Simulation summary

LuSeO3Cl (Pnma), (010) surface, 6.8 Å film
functional: GGA-PBEsol
EA: 2.88 eV

Co6Ti5Sc (Immm), neutral cobalt on the titanium site (site 2 of 3), supercell size: 24 atoms
functional: r²SCAN+rVV10
electronic DOS in a window of about ±0.4 eV centered on the Fermi energy: 0.478 states/eV per atom
DOS spin polarization near EF: 55.28 %
total spin magnetic moment of the cell: 11.12 μB
maximum site-projected spin moment: 2.025 μB

(010) PdCs2S2 surface (Immm), film thickness 18.4 Å
functional: optB86b-vdW
remark: doubtful: it includes the strain energy of another functional's geometry
specific surface energy: 0.60 J/m2

Pb2GeO4 (Fddd)
functional: GGA-PBEsol
mh* (harmonic average over directions): 0.973 mₑ
highest zone-center phonon frequency of the computed cell: 710.2 1/cm

purple gold (AuAl2)
functional: MS2
electronic DOS in a window of about ±0.4 eV centered on the Fermi energy: 0.296 states/eV per atom

W3NbS3Se5 (Cm)
functional: rMS-RPBEl
electronic DOS in a window of about ±0.4 eV centered on the Fermi energy: 0.301 states/eV per atom

ordered PbS0.375Se0.125Te0.5 (R-3m), neutral interstitial lithium, 32-atom host supercell, chemical potentials taken from the elemental phases
functional: r²SCAN
defect formation enthalpy ΔHf: -0.28 eV

ordered Sn0.4Ge0.6S0.2Te0.5Se0.3 (Pm)
functional: GGA-PBEsol
avg. distance from Se to its 3 NNs: 2.729 angstrom
avg. distance from Te to its 3 NNs: 2.866 angstrom

Ba2MgSeO6 (Fm-3m), (110) surface, 5.6 Å film
functional: r²SCAN
EA: 3.61 eV

nickel nitride (Ni3N) (P6322), (11-20) surface, film thickness 9.1 Å
functional: PET-OMat-S (machine-learned potential)
specific surface energy: 1.82 J/m2

MgCs4P2 (R-3m)
functional: r²SCAN
formation energy: -0.45 eV per atom

ordered In0.125Ga0.625Al0.25N (C222), neutral gallium monovacancy (site 2 of 3), supercell size: 32 atoms
functional: GGA-PBEsol
total spin magnetic moment of the cell: 3 μB
maximum site-projected spin moment: 0.491 μB

ZnSnSeTe, 2D slab
functional: r²SCAN
remark: doubtful
EA: 4.61 eV

2H-tungsten disulphide, substitutional gold impurity at the tungsten site, substituted fraction x = 1/8
functional: PBEsol+SOC
remark: doubtful
total spin magnetic moment of the cell: 0.045 μB
maximum site-projected spin moment: 0.003 μB

Hf3Te2 (I4/mmm), Mo substituting for Hf (13-fold site), 1 in 15
functional: r²SCAN+D3(BJ)
electronic DOS in a window of about ±0.4 eV centered on the Fermi energy: 0.469 states/eV per atom

Pd9ZrCa2 (P4/mmm), neutral palladium self-interstitial, 24-atom host supercell, chemical potentials taken from the elemental phases
functional: r²SCAN
defect formation enthalpy ΔHf: 2.09 eV

SnFBr (P21/m), Cl substituting for F, 1 in 12
functional: rVV10
substitution energy: 2.25 eV

NbFe4Rh (F-43m), Mo substituting for Nb, 1 in 4
functional: GGA-PBEsol
remark: doubtful
electronic DOS in a window of about ±0.4 eV centered on the Fermi energy: 1.131 states/eV per atom
DOS spin polarization near EF: 3.71 %
total spin magnetic moment of the cell: 24.34 μB
maximum site-projected spin moment: 1.661 μB

AlLiSi2O6 (C222), substitutional germanium impurity at the aluminum site, substituted fraction x = 1/4
functional: r²SCAN
substitution energy: 6.64 eV

(110) AlNaFr2Cl6 surface (Fm-3m), film thickness 14.6 Å
functional: sX-LDA
EA: 2.98 eV

La4SrTe5 (I4/mmm), neutral tellurium monovacancy (next to 5 La and 1 Sr), 30-atom host supercell, chemical potentials taken from the elemental phases
functional: GGA-PBEsol
defect formation enthalpy ΔHf: 4.20 eV

ZrScSr2O6 (C2/m), substitutional fluorine impurity at the oxygen site (3-fold site), substituted fraction x = 1/18
functional: r²SCAN
unit-cell edge length a: 10.06 angstrom
unit cell dimension b: 5.780 angstrom
c: 5.815 angstrom
average distance from the dopant site to its 2 nearest neighbors: 2.230 angstrom
relative variation of the volume per atom: -0.078 %

(110) AgYS2 surface (C2/m), film thickness 11.5 Å
functional: HISS+SOC
EA: 2.65 eV

LaCoPdP2, (110) film, about 8 Å thick ({100} on the underlying tetragonal axes), with Ni for the outermost Co
functional: r²SCAN
calculated energy band gap: 0.00 eV